Calculated properties

When lithium at the gallium position (4-fold site) in Ga3Ni4SnSr2 in C222 (1 in every 9 substituted) is calculated with PBEsol, the electronic DOS in a window of about ±0.4 eV centered on the Fermi energy is 0.615 states/eV per atom.
We ran PBEsol on cadmium at the indium position in AuBiInNi3 in P3m1 (1 in every 6 substituted) and found that its electronic DOS in a window of about ±0.4 eV centered on the Fermi energy is 0.593 states/eV per atom.